Within r2SCAN, rhombohedral YC₆ [R3̄m, no. 166] is found to have a D(E) averaged from about 0.2 eV below to about 0.2 eV above EF of 0.213 states/eV per atom.

Sr2CoCu [R3m] was studied in r2SCAN (remark: doubtful: the cell isn't fully relaxed), where its D(E) averaged from about 0.2 eV below to about 0.2 eV above EF equals 0.696 states/eV per atom, its ⟨vF⟩ equals 3.022 10⁵ m/s, its spin polarisation near the Fermi level equals -30.12 % and its maximum local spin moment equals 1.872 μ_B.

Within HSE06, orthorhombic Ni₂LaCaSi₄ [Amm2, no. 38] (+3% biaxial (100) strain at constant perpendicular cell length) is found to have a D(E) averaged from about 0.2 eV below to about 0.2 eV above EF of 0.320 states/eV per atom, a ΔE vs. the undeformed cell of 22.39 meV per atom and an average in-plane stress (σxx + σyy)/2 (tensile > 0) of 6.303 GPa.

ZrNi2Si2 [I4/mmm] (-2.25% biaxial strain in the (110) plane, other dimensions held) was studied in r²SCAN+rVV10, where its D(E) averaged from about 0.2 eV below to about 0.2 eV above EF equals 0.522 states/eV per atom, its ΔE vs. the undeformed cell equals 20.25 meV per atom and its average in-plane stress (σxx + σyy)/2 (tensile > 0) equals -11.35 GPa.